First-principles data

| formula | symmetry | theory | result |
|---|---|---|---|
| orthorhombic CdP$_6$N$_{12}$H$_4$ | Cmce | r2SCAN | H 1s PDOS per atom integrated over occupied states 0.4; occupied H 1s band centre relative to the VBM -7.35 eV |
| C7H12AgBrN2O7S | P-1 | r2SCAN+rVV10 | Br 4p PDOS per atom integrated over occupied states 5.0; occupied Br 4p band centre relative to the VBM -2.87 eV |
| trigonal Cs$_2$LaGdO$_4$ | P$\bar{3}$m1 | r2SCAN | Cs 5p PDOS per atom integrated over occupied states 5.9; occupied Cs 5p band centre relative to the VBM -7.93 eV; La 5d PDOS per atom integrated over occupied states 1.2; occupied La 5d band centre relative to the VBM -1.44 eV; La 4f PDOS per atom integrated over occupied states 0.2; occupied La 4f band centre relative to the VBM -0.64 eV |
| orthorhombic BaCu$_2$ZrSe$_4$ | I222 | r2SCAN+rVV10 | Ba 5p PDOS per atom integrated over occupied states 6.0; occupied Ba 5p band centre relative to the VBM -13.44 eV; Cu 3d PDOS per atom integrated over occupied states 9.7; occupied Cu 3d band centre relative to the VBM -2.18 eV; Zr 4d PDOS per atom integrated over occupied states 2.7; Se 4p PDOS per atom integrated over occupied states 4.8 |
| hexagonal YSc$_2$Ga$_6$ | P6/mmm | r2SCAN | Y 4d PDOS per atom integrated over occupied states 2.3; barycentre of the filled part of the Y 4d band referenced to the Fermi energy -2.56 eV; Sc 3d PDOS per atom integrated over occupied states 1.9; barycentre of the filled part of the Sc 3d band referenced to the Fermi energy -1.79 eV; Ga 4s PDOS per atom integrated over occupied states 1.0; barycentre of the filled part of the Ga 4s band referenced to the Fermi energy -7.54 eV |
| C20H30F6FeP | C2/m | r2SCAN+rVV10 | H 1s PDOS per atom integrated over occupied states 0.7; occupied H 1s band centre relative to the VBM -5.18 eV; F 2p PDOS per atom integrated over occupied states 5.6; occupied F 2p band centre relative to the VBM -5.27 eV |
| Sc4Nb2Ge3C3 | C2/c | r2SCAN | C 2p PDOS per atom integrated over occupied states 3.3; barycentre of the filled part of the C 2p band referenced to the Fermi energy -3.14 eV |
| trigonal MoGaGe | P3$_2$12 | r2SCAN | Ge 4s PDOS per atom integrated over occupied states 1.2; barycentre of the filled part of the Ge 4s band referenced to the Fermi energy -8.82 eV; Ge 4p PDOS per atom integrated over occupied states 2.6; barycentre of the filled part of the Ge 4p band referenced to the Fermi energy -3.97 eV |
| tetragonal CuAgAl | I4mm | r2SCAN | Cu 3d PDOS per atom integrated over occupied states 9.8; barycentre of the filled part of the Cu 3d band referenced to the Fermi energy -3.59 eV; Ag 4d PDOS per atom integrated over occupied states 9.8; barycentre of the filled part of the Ag 4d band referenced to the Fermi energy -5.91 eV; Al 3p PDOS per atom integrated over occupied states 2.7; barycentre of the filled part of the Al 3p band referenced to the Fermi energy -4.19 eV |
| pyrite-type osmium dioxide | - | r2SCAN | Os 5d PDOS per atom integrated over occupied states 5.8; barycentre of the filled part of the Os 5d band referenced to the Fermi energy -3.07 eV; O 2p PDOS per atom integrated over occupied states 4.8; barycentre of the filled part of the O 2p band referenced to the Fermi energy -5.83 eV |
| tetragonal Rh$_2$HfAl | I4/mmm | r2SCAN | Rh 4d PDOS per atom integrated over occupied states 8.3; barycentre of the filled part of the Rh 4d band referenced to the Fermi energy -3.34 eV; Hf 5d PDOS per atom integrated over occupied states 2.9; barycentre of the filled part of the Hf 5d band referenced to the Fermi energy -3.57 eV; Al 3p PDOS per atom integrated over occupied states 2.2; barycentre of the filled part of the Al 3p band referenced to the Fermi energy -3.87 eV |
| Mn4ZnInC2 | P-6m2 | r2SCAN | Mn 3d PDOS per atom integrated over occupied states 5.6; barycentre of the filled part of the Mn 3d band referenced to the Fermi energy -2.94 eV; Zn 3d PDOS per atom integrated over occupied states 10; barycentre of the filled part of the Zn 3d band referenced to the Fermi energy -7.16 eV; In 5s PDOS per atom integrated over occupied states 1.1; barycentre of the filled part of the In 5s band referenced to the Fermi energy -6.55 eV |
| orthorhombic HgPd$_3$O$_6$ | Cmmm | r2SCAN | Hg 5d PDOS per atom integrated over occupied states 9.9; occupied Hg 5d band centre relative to the VBM -5.77 eV; Pd 4d PDOS per atom integrated over occupied states 8.1; occupied Pd 4d band centre relative to the VBM -3.99 eV; O 2p PDOS per atom integrated over occupied states 4.9; occupied O 2p band centre relative to the VBM -4.36 eV |
| monoclinic CsK$_3$Sb$_2$O$_5$ | Cm | r2SCAN | Sb 5p PDOS per atom integrated over occupied states 1.8; occupied Sb 5p band centre relative to the VBM -2.83 eV; O 2p PDOS per atom integrated over occupied states 5.1; occupied O 2p band centre relative to the VBM -1.83 eV |
| tetragonal CaLaMg | I4mm | r2SCAN | La 5d PDOS per atom integrated over occupied states 2.8; barycentre of the filled part of the La 5d band referenced to the Fermi energy -0.83 eV; La 4f PDOS per atom integrated over occupied states 0.1; barycentre of the filled part of the La 4f band referenced to the Fermi energy -0.51 eV |
| monoclinic Ag$_2$ReCl$_7$ | C2/c | r2SCAN+rVV10 | Ag 4d PDOS per atom integrated over occupied states 9.8; barycentre of the filled part of the Ag 4d band referenced to the Fermi energy -2.59 eV; Re 5d PDOS per atom integrated over occupied states 4.9; barycentre of the filled part of the Re 5d band referenced to the Fermi energy -3.67 eV; Cl 3p PDOS per atom integrated over occupied states 5.4; barycentre of the filled part of the Cl 3p band referenced to the Fermi energy -3.18 eV |